DFT results

Formula	Space group	Case	expt.	Method	Remark	low-frequency dielectric constant
InLiO2	I41/amd, #141	+3.6% equibiaxial strain in (100), other strain components zero	-	PBEsol	-	33
BiKTe2	R-3m, #166	biaxially strained by +1.6% in the (0001) plane	-	PBE	doubtful	38
TiSi3O8	C2/m, #12	in the GeSi3O8 lattice	-	r²SCAN	-	20
magnesite (MgCO3)	R-3c, #167	-	static permittivity 8.1 (291 K, at 0.2 MHz)	PBEsol	-	7
LiPF6	R-3, #148	-	-	PBEsol	-	5
β-Si3N4	P63/m	at 7.5 GPa	Si3N4 (P63/m) at ambient pressure: static permittivity 7.9 (ceramic, hot-pressed, at 10 GHz)	PBEsol	-	8
LuKS2	R-3m, #166	+3% equibiaxial strain in (10-10), other strain components zero	-	PBEsol	-	13
ZrSSe	P-3m1, #164	-	-	PBE+D3(BJ)	doubtful	46
WMoS4	P-6m2	-1.2% biaxial strain in the (0001) plane	-	PBE+D3(BJ)	-	12
Mg3CTe	Pm-3m	-	-	PBEsol	doubtful	29
InSc4YN6	Cm, #8	-	-	r²SCAN	-	52
Zn3MgO4	Pmm2, #25	+1.5% equibiaxial strain in (001), other strain components zero	-	PBE	doubtful	10
orthorhombic CaF2	-	-	CaF2 (phase not stated): static permittivity 6.8 (single crystal, 303 K, as-cleaved, at 100 Hz and 1 MHz)	PBEsol	-	12
beta-NaS	-	-	-	PBEsol	doubtful	8
GaInS2	P-6m2, #187	-	-	PBE+D3(BJ)	doubtful	9
O3-ScNaO2	-	-	-	PBEsol	-	16